First-principles data

| Crystal | Space group | Case | Functional | Calculated smallest direct gap [eV] | lab value |
|---|---|---|---|---|---|
| BaMg₂Sb₂ | P3̄m1 | - | HSE06@PBE | 2.176 | - |
| B3 BeTe | - | +1.6% biaxial strain in the (001) plane, other dimensions held | HSEsol | 4.339 | unstrained BeTe (zinc blende, F-43m): smallest direct gap = 4.1 eV (300 K, optical reflection) |
| GaAlN₂ | R3̄m | - | GLLB-SC | 4.780 | - |
| zinc-blende BeS | F4̄3m | at 9 GPa | GW (G0W0 from PBE) | 7.276 | - |
| zinc-blende GaP | F-43m | -2% biaxial strain in the (111) plane | GW (G0W0 from PBEsol) | 2.864 | unstrained GaP (zincblende, F-43m): smallest direct gap = 2.89 eV (0 K) |
| In₂GaN₃ | P3̄m1 | - | DFT-HSE06 | 1.732 | - |
| ScAgSe₂ | P3̄m1 | +1.5% biaxial strain in the (0001) plane | B3LYP | 2.285 | - |
| alpha-GeTe | - | -3% uniaxial strain along [1-100] | PBEsol0 | 1.621 | - |